Compound, System, Method, Remark, Result
clean W(110) surface, "surface W atom (bonded to 10 W, and to N of the adsorbate; 0.1 Å above the adsorbate-free surface's top heavy atom; one of 2 alike) beside reacted Hf(NMe2)4 (split into C8H23HfN4 (on W) and H (on W)), coverage 0.88 per nm²", RPBE ΔSCF on r2SCAN+rVV10 geometries, "its lab check passed, but had no case like this; other products may be lower", "core-level W 4f7/2 binding energy (from the Fermi level, calibrated to one measured line) 31.18 eV; core-level W 4f7/2 binding-energy shift (relative to the substrate's own line) -0.21 eV"
"hydroxylated wurtzite ZnO(0001), with 5.6 bridging OH per nm²", "W atom (in F5W; bonded to 5 F, and to 2 O of the surface) of the adsorbed product of the step O-H* + WF6 → O-WF5* + HF, coverage 0.92 per nm²", r2SCAN ΔSCF on r2SCAN+rVV10 geometries, "its lab check passed, but had no case like this; the slab has an unscreened polarization field; the slab's own field lowers the top's lines by roughly 0.2 eV against the substrate's; its calibration, in a metal, may not carry over; the product may have lower forms; less sure, as electrons probably drifted into a level that the hole pulls down; functionals disagree widely; less sure for a transition metal in a compound", "core-level W 4f7/2 binding energy (from the vacuum level of the adsorbate-free surface, calibrated to one measured line) 39.30 eV"
amorphous HfO2 between W(110) electrodes with 6.2 more O per nm², W atom (bonded to 2 O at 2.14 to 2.23 Å and 6 W at 2.60 to 3.35 Å; in the electrode's outer plane) in a stack, r2SCAN ΔSCF, "atoms' shifts narrowly missed their lab check; one small model of the interface; the stack has a lower, rebuilt form", "core-level W 4f7/2 binding energy (from the Fermi level, calibrated to one measured line) 31.41 eV; core-level W 4f binding-energy shift (relative to the mean line inside the electrode) 0.33 eV"
Mo(110) slab with a p(2×1) array of O adatoms in threefold-coordinated hollows (½ monolayer), "W atom (bonded to 6 C) of intact adsorbed W(CO)6, coverage 0.89 per nm²", r2SCAN ΔSCF on r2SCAN+rVV10 geometries, "its lab check passed, but had no case like this; its calibration, in a metal, may not carry over; at best metastable, as a reacted form is lower; less sure for a transition metal in a compound", "core-level W 4f7/2 binding energy (from the Fermi level, calibrated to one measured line) 31.18 eV"
clean Ru(0001) surface, "W atom (bonded to 6 C, and to 2 Ru of the surface) of intact adsorbed W(CO)6, coverage 0.99 per nm²", r2SCAN ΔSCF on r2SCAN+rVV10 geometries, "its lab check passed, but had no case like this; its calibration, in a metal, may not carry over; at best metastable, as a reacted form is lower; less sure for a transition metal in a compound", "core-level W 4f7/2 binding energy (from the Fermi level, calibrated to one measured line) 31.33 eV"